First-principles data

Q: What does r2SCAN+rVV10 give for the reaction Hf(C2H5)4* → Hf vacancy + Hf(C2H5)4(g) at a top Hf atom (originally bonded to 6 F; already out on the surface, 6.3 Å from its lattice site) on HfO2(-111) (monoclinic, fluorinated surface, 18.3 F/nm²) (in a rebuilt form of the surface, 1.31 nm² cell) (remark: not checked against measurements; includes a rearrangement of the surface; the surface has many rebuilt forms, and lower ones may exist; the surface is metastable, as it has a lower form)?
A: The E_des(etch product) is 1.96 eV.